Compound; System; Method; Remark; Result
S adsorbed on clean TiN(100), coverage 8.4 nm⁻²; 0.71 nm² cell; r²SCAN+rVV10; "a rebuilt layer, which a real surface needn't reach; from a provisional projection; the slab may be too thin"; "pre-modification mean ICOHP of the back bonds to N that survive, at surface Ti that becomes bonded to 1 added S -3.52 eV; final-state average ICOHP of the unbroken back bonds to N of surface Ti atoms having 1 added S neighbors -3.38 eV"
GaN(10-10), with one NH2 on each top Ga and one H on each top N, after replacing 6.1 NH2 per nm² by Cl; 0.99 nm² cell; r²SCAN+rVV10; from a provisional projection; "pre-modification mean ICOHP of the back bonds to N that survive, at surface Ga that becomes bonded to 1 added Cl -5.46 eV; final-state average ICOHP of the unbroken back bonds to N of surface Ga atoms having 1 added Cl neighbors -5.46 eV"